At the MACE-MPA-0 (machine-learned potential) level, tetragonal Al8Fe4Ti in I4/mmm (at 5 GPa) shows an arithmetic mean of the Voigt and Reuss shear moduli of 91.78 GPa, a VRH Young's modulus of 229.5 GPa, an elastic constant C11 of 303.6 GPa, an elastic constant C12 of 46.04 GPa, an elastic constant C13 of 86.07 GPa and an elastic constant C33 of 343.2 GPa.